Simulation summary

CoNiRhV (space group Pmmm); DFT (r2SCAN); volume: 11.9 Å^3/atom
Cl2CsK2ORb (space group I4mm); r2SCAN+rVV10; volume: 31.1 Å^3/atom
InLa2Se (space group Cmcm); r2SCAN+rVV10; volume: 30.5 Å^3/atom
Co2HfZr8 (space group P-1); DFT (r2SCAN); volume: 20.9 Å^3/atom
Ag2BiY5 (space group I4/mcm); DFT (r2SCAN); volume: 27.5 Å^3/atom
Nb3PtN (space group Cmcm); DFT (r2SCAN); volume: 14.9 Å^3/atom
F5KRbSb (space group Cmcm); r2SCAN+rVV10; volume: 17.0 Å^3/atom
Co4NbTa (space group F-43m); DFT (r2SCAN); volume: 12.9 Å^3/atom
CoKN3U (space group P2_1/m); DFT (r2SCAN); volume: 16.9 Å^3/atom
Ce2PuO4Se (space group P4/mmm); r2SCAN+U; volume: 17.3 Å^3/atom
Nb4VW3 (space group Pmmn); DFT (r2SCAN); volume: 16.6 Å^3/atom
NiVSe2 (space group P21/m); DFT (r2SCAN); volume: 18.3 Å^3/atom